First-principles data

When a substitutional S impurity at the O site paired with a substitutional Ti impurity at the Hf site in monoclinic hafnium dioxide (energetically preferred configuration in each charge state) is calculated with HSE06 (remark: not checked against measurements), the relaxation volume ΔV_rel of the 0 charge state is 10.9 Å3, the strain derivative of the formation energy in charge state 0 under tensile biaxial strain in the (001) plane is -61 meV/% and the strain derivative of the defect formation energy under uniaxial tension along [100], charge state 0 is -29 meV/%.
When V interstitial at the perfect 60° dislocation in Si (elemental silicon) [No. 227] (Burgers vector 1/2⟨110⟩, line along ⟨110⟩, glide plane (111), core structure: glide set, with a 5/7 ring and its core atoms paired along the line, one defect per 15.4 Å of line) is calculated with r2SCAN (remark: this method missed its lab check), the binding energy to the dislocation in charge state +2 (positive = attractive) is 0.34 eV.
When the reaction Zr* + 4 F* + 2 CH3OH(g) → ZrF2(OCH3)2(g) + 2 HF(g) at the added Zr atom (originally bonded to 6 F) on β-ZrF₄(100) carrying one extra ZrF₄ formula unit (in-plane supercell area: 1.54 nm2) is calculated with r2SCAN+rVV10 (remark: this method missed its lab check on which materials etch), the overall reaction energy per removed atom is 2.87 eV.
We ran r2SCAN on an N vacancy with added H near the interface of Si3N4 on the polar faces of Al0.25Ga0.75N (1.4 Å into the Al0.25Ga0.75N from interface 1, the metal face, (0001), of Al0.25Ga0.75N against Si3N4) (remark: one site in one model; not checked against measurements) and found that its binding energy of H relative to a free H atom (positive if bound), charge state 0 before and after binding is 2.39 eV, its binding energy of H relative to a free H atom (positive if bound), charge state -1 before and after binding is 1.81 eV and its energy gain on capture of a neutral H atom from vacuum (Fermi level at the Al₀.₂₅Ga₀.₇₅N conduction-band minimum, positive if exothermic) is 2.39 eV.